DFT results

With r2SCAN+rVV10, we obtain for CeTe₂I₂ in C2/m, No. 12 (remark: the magnetic order is undecided) a maximum local magnetic moment of 0.68 μ_B and a saturation magnetization of 0.00 T.